Q: What does LAK give for chalcopyrite MgSiN2 (I-42d) (at 7.5 GPa)?
A: The volume is 10.2 Å³ per atom.

Q: What does rVV10 give for Ge3HfNb2O9 (#99)?
A: The density is 5.812 g/cm³, the mean distance to the nearest neighbour is 2.043 Å, the lattice constant a is 4.074 Å, the lattice constant c is 12.50 Å and the mean distance from the Nb site to its first shell of neighbours is 1.832 Å.

Q: What does vdW-DF-cx give for B8N7P (#42)?
A: The hole mass (harmonic mean over directions) is 0.861 m_e.

Q: What does r2SCAN+D3(BJ) give for ScGaSe2Te (#160)?
A: The formation energy is -1.01 eV per atom.

Q: What does DFT (PBEsol) give for a free-standing 2D crystal of GeTe?
A: The calculated smallest direct gap is 0.752 eV.

Task: estimate the DFT (PBEsol) result for LaInNi2O6 (#146).
Answer: formation energy -1.71 eV per atom

Task: estimate the LAK result for Hg2SnSe2Te (#44) (remark: doubtful: it includes the strain energy of another functional's geometry).
Answer: formation energy 0.04 eV per atom

Q: What does PET-OMat-S (machine-learned potential) give for Hf2SiN4 (#74)?
A: The shear modulus (Hill average) is 90.27 GPa, the Young's modulus (Hill average) is 236.4 GPa, the Poisson's ratio (Hill average) is 0.309, the longitudinal speed of sound in a polycrystal is 6.059 km/s, the transverse speed of sound in a polycrystal is 3.182 km/s and the elastic Debye temperature is 466.2 K.

Q: What does DFT (PBE) give for ScIrSi3 (I4mm) (+4.5% uniaxial strain along [110])?
A: The volume is 16.6 Å³ per atom.

Q: What does SCAN give for FeCo (Pm-3m) (on the lattice of FePd) (remark: doubtful)?
A: The density of states within about 0.2 eV of the Fermi level is 0.252 states/eV per atom and the spin polarisation near the Fermi level is 17.80 %.

Task: estimate the DFT (PBEsol) result for GeSiO4 (#9).
Answer: mean electron effective mass 0.53 electron masses

Q: What does DFT (PBEsol) give for BAlN2 (#156)?
A: The formation energy is -1.06 eV per atom.